We ran DFT (PBE) on SrHg2Si2 (Imm2, orthorhombic) (-1.2% biaxial strain in the (001) plane) and found that its density of states within about 0.2 eV of the Fermi level is 0.298 states/eV per atom, its energy relative to the unstrained cell is 2.119 meV/atom and its mean in-plane stress, positive in tension is -1.150 GPa. When SnSiO4 (Pmn21) (-0.5% biaxial strain in the (001) plane) is calculated with HSE06@PBE, the theoretical smallest direct gap is 3.607 eV. When ordered InAl0.5Ga0.5O3 (Cm, monoclinic) (+0.8% biaxial strain in the (001) plane) is calculated with HSE06@PBE, the theoretical smallest direct gap is 3.453 eV. We ran PET-OMAD-S (machine-learned potential) on SbZn3 (Pm-3m, cubic) and found that its formation energy is 0.16 eV/atom.